Compound, Symmetry, Case, Functional, Remark, Result, experiment
ReIr₃ intermetallic, "P6₃/mmc, hexagonal", -, AM05, doubtful, DOS within ~0.2 eV of EF 0.757 states/eV per atom, -
Y₂CuAl₃ intermetallic, "P3m1, trigonal", -, PBEsol+SOC, -, DOS within ~0.2 eV of EF 0.474 states/eV per atom, -
FeSi, Pm-3m, +1% biaxial strain in the (110) plane, HSE12s, "doubtful: the average over energy may be far from the value at the Fermi level itself, and can even change the other way", DOS within ~0.2 eV of EF 0.051 states/eV per atom, -
titanium vanadium silicide (Ti₂VSi₃), "Amm2, orthorhombic", +0.8% biaxial strain in the (100) plane, r²SCAN, -, DOS within ~0.2 eV of EF 0.578 states/eV per atom; strain energy 1.113 meV per atom; half-trace of the in-plane stress tensor (compression negative) 1.472 GPa, -
ZrMoS4, Pm, -1.5% biaxial strain in the (001) plane, TASK, -, DOS within ~0.2 eV of EF 0.480 states/eV per atom, -
ZrRh₂Li intermetallic, "P4/mmm, tetragonal", -, SCAN, -, DOS within ~0.2 eV of EF 0.440 states/eV per atom; average vF 5.207 10⁵ m/s, -
D019 Fe3Sn, P63/mmc, +2.4% biaxial strain in the (0001) plane, HSE12s, "doubtful: the cells may be in different spin or electronic states, so their differences needn't come from the stated change", DOS within ~0.2 eV of EF 0.332 states/eV per atom; spin polarization near the Fermi level -48.12 %; maximum local spin moment 3.348 μ_B; strain energy -19.56 meV per atom; half-trace of the in-plane stress tensor (compression negative) 1.212 GPa, "unstrained Fe3Sn (D0_19, P63/mmc): ordered moment = 2.27 μB (for Fe, 77 K)"
TaAgZn₂ intermetallic, "P4mm, tetragonal", -, HSE12, -, DOS within ~0.2 eV of EF 0.239 states/eV per atom; average vF 9.143 10⁵ m/s, -
Al5P2As2Bi, R3m, -1% biaxial strain in the (0001) plane, MS0, -, DOS within ~0.2 eV of EF 0.054 states/eV per atom, -
hafnium copper aluminum silicide (Hf₃CuAl₃Si₂), "P6̄2m, hexagonal", -, rVV10, -, DOS within ~0.2 eV of EF 0.354 states/eV per atom, -
ruthenium silicide (Ru₂Si), "Fm3̄m, cubic", -, HISS, -, DOS within ~0.2 eV of EF 0.772 states/eV per atom; average vF 6.292 10⁵ m/s, -
Ti₆HfAl intermetallic, "P6̄m2, hexagonal", -, TM, -, DOS within ~0.2 eV of EF 0.874 states/eV per atom, -
Hf₂RhCu₃ intermetallic, "P4mm, tetragonal", -, r²SCAN, -, DOS within ~0.2 eV of EF 0.453 states/eV per atom, -
Sc2Te, I4/mmm, "+3% biaxial strain in the (001) plane, other dimensions held", HISS, -, DOS within ~0.2 eV of EF 0.849 states/eV per atom; strain energy 21.84 meV per atom; half-trace of the in-plane stress tensor (compression negative) 4.787 GPa, -
LaPdGa₆ intermetallic, "P4/mmm, tetragonal", -, r²SCAN, doubtful, DOS within ~0.2 eV of EF 0.275 states/eV per atom, -
SrNi₂Cd intermetallic, "R3̄m, rhombohedral", -, r²SCAN+rVV10, -, DOS within ~0.2 eV of EF 0.561 states/eV per atom, -
HfReS₂Te₂, "P3m1, trigonal", -, LDA, -, DOS within ~0.2 eV of EF 0.712 states/eV per atom, -
BaIr₂Cu intermetallic, "R3m, rhombohedral", -2.4% biaxial strain in the (0001) plane, PBEsol, -, DOS within ~0.2 eV of EF 0.972 states/eV per atom; average vF 2.783 10⁵ m/s; strain energy 31.68 meV per atom; half-trace of the in-plane stress tensor (compression negative) -9.777 GPa, -
BaCu₂Sn₂ intermetallic, "C2/m, monoclinic", -, HSE06, -, "DOS within ~0.2 eV of EF 0.349 states/eV per atom; Hill shear modulus 30.04 GPa; Young's modulus (Voigt–Reuss–Hill average) 72.72 GPa; VRH Poisson's ratio 0.210; speed of sound (longitudinal, polycrystalline) 3.483 km s⁻¹; transverse wave speed cT in a polycrystalline solid 2.110 km s⁻¹", -
Sc₂Zr₂FeRuCo₂, "I4mm, tetragonal", +2.4% biaxial strain in the (001) plane, r²SCAN-L, -, DOS within ~0.2 eV of EF 0.424 states/eV per atom; strain energy 17.02 meV per atom; half-trace of the in-plane stress tensor (compression negative) 7.320 GPa, -
Ti₂Al intermetallic, "I4/mcm, tetragonal", -, r²SCAN+rVV10, -, DOS within ~0.2 eV of EF 1.040 states/eV per atom, -
palladium monogermanide, "P2₁3, cubic", -, vdW-DF3-opt2, -, DOS within ~0.2 eV of EF 0.285 states/eV per atom, -
NbW₄ intermetallic, "I4/m, tetragonal", -, PBEsol, -, DOS within ~0.2 eV of EF 0.393 states/eV per atom; Hill shear modulus 136.7 GPa; Young's modulus (Voigt–Reuss–Hill average) 354.9 GPa; C11 480.6 GPa; C12 209.5 GPa; C13 187.6 GPa, -
La3AlO, Pm-3m, on the lattice of La3SnO, PBEsol, doubtful, DOS within ~0.2 eV of EF 0.630 states/eV per atom, -